Q: What does r2SCAN meta-GGA give for a v_O-La_Zr pair in HZO (space group #7) (O site, CN = 1 Hf + 2 Zr, ⟨d⟩ = 2.11 Å, M = 1 μB (q = +2) and 0 μB (q = +1)) (remark: one charge would lose its carrier to a band; such energies were too low in their lab check)?
A: The vertical emission energy for radiative electron capture at charge state +2 is 3.55 eV.

Task: estimate the HSE06 hybrid DFT result for Al on Ga's site next to a vacancy of O in beta-Ga2O3 (space group C2/m) (on the Ga site with 6 O neighbours at a mean 2.00 Å and the O site with 3 Ga neighbours at a mean 1.87 Å, net spin 1 μB at charge +1 and 0 μB at charge 0, in a metastable form at charge +1) (remark: one charge is never the lowest (negative U); the pair isn't bound at some charges; the host also self-traps holes; such energies were too low in their lab check).
Answer: vertical emission energy for radiative hole capture at charge state 0 0.76 eV and vertical valence-band-to-defect transition energy, initial charge +1 3.43 eV